DFT results

With HSE06 on r2SCAN geometries, we obtain for an O atom (bonded to 1 In and 2 Ga; 3.82 Å from the defect) at an O vacancy holding two H (charge 0; as two H on metals; the missing O was bonded to 1 Ga and 2 Zn; nearest metals Zn at 1.7 Å, Ga at 2.2 Å, Zn at 2.6 Å, Zn at 3.3 Å and Ga at 3.7 Å) in low-density a-InGaZnO4 (ρ = 5.53 g/cm³) (remark: such values missed their lab check; a learned potential made the glass; includes a lasting rearrangement of the glass) a ¹⁷O NMR quadrupolar coupling parameter C_Q of 5.34 MHz.

With LAK on r2SCAN geometries, we obtain for an O atom (bonded to 2 Ga and 1 Zn; 3.60 Å from the defect) at an O vacancy (charge 0; the missing O was bonded to 1 In and 1 Ga; nearest metals Ga at 1.6 Å, In at 1.7 Å, Ga at 2.8 Å, Zn at 3.0 Å and Ga at 3.7 Å) in amorphous mixed oxide of indium, gallium and zinc in the atomic proportions 1:4:1 (remark: such values missed their lab check; a learned potential made the glass) a ¹⁷O NMR quadrupolar coupling parameter C_Q of -3.56 MHz.